{"formula": "cubic Si (silicon)", "sg": "Fd-3m, No. 227", "case": "fully relaxed (001)[100] shear deformation", "xc": "r2SCAN", "remark": "past the first instability in r2SCAN", "stored elastic energy under 24.5% shear deformation [meV atom⁻¹]": 267.4, "stored elastic energy under 25.6% shear deformation [meV atom⁻¹]": 287.8, "stored elastic energy under 28% shear deformation [meV atom⁻¹]": 330.7, "stored elastic energy under 31.5% shear deformation [meV atom⁻¹]": 388.6}
{"formula": "AlN (aluminum nitride)", "sg": "P6_3mc, No. 186", "case": "ordered Mn-for-Al substitution (1 per 8 Al sites), wurtzite, charge-neutral Al7MnN8 supercell, space group P3m1, uniaxial tension along [0001], other stress components relaxed", "xc": "r2SCAN", "E_strain at tensile strain ε = 15% [meV atom⁻¹]": 193.2, "E_strain at tensile strain ε = 16.2% [meV atom⁻¹]": 223.9, "E_strain at tensile strain ε = 16.7% [meV atom⁻¹]": 235.6, "E_strain at tensile strain ε = 17.5% [meV atom⁻¹]": 254.9}
{"formula": "GaN (gallium nitride)", "sg": "P6_3mc, No. 186", "case": "ordered In-for-Ga substitution (1 per 6 Ga sites), wurtzite, charge-neutral Ga5InN6 supercell, space group P31m, uniaxial tension along [0001], other stress components relaxed", "xc": "r2SCAN", "E_strain at tensile strain ε = 13.8% [meV atom⁻¹]": 192.5, "E_strain at tensile strain ε = 15% [meV atom⁻¹]": 219.5}